Simulation summary

crystal & case & theory & remark & log₁₀ of the equilibrium fractional surface coverage of the undissociated molecule at 250 °C, reactions excluded \\
\hline
bare Cu(111) & HfCl4 adsorbed on a full inhibitor layer of benzoic acid (bound by PhCOOH → C7H5O2* + ½ H2; 5.4 per nm²), 1.48 nm² cell, gas at 10 Pa & transition-state theory on r2SCAN+rVV10 & not checked against measurements; with estimated vibrations & -9.7 \\